Computed values

At the r2SCAN with a full core hole level, an O atom (neighbours Ga at 1.84 Å (which has 4 O), Zn at 2.11 Å (4 O), Zn at 2.17 Å (4 O), In at 2.19 Å (5 O)) in amorphous In-Ga-Zn-O (In:Ga:Zn = 1:3:6) (defect-free, melt-quenched sample 1, broadened by 1 eV, energy scale aligned to the experimental peak of ZnO) (remark: such values missed their lab check; a learned potential made the glass) shows an O K-edge XANES onset energy at σ = 0.25 Mb of 532.03 eV, a center of gravity of the O K-edge absorption from 528 to 548 eV of 538.42 eV, a position of the 1st of 2 absorption peaks at the O K edge of 533.7 eV and an E_peak (O K-edge XAS, 2nd of 2 peaks) of 538.1 eV.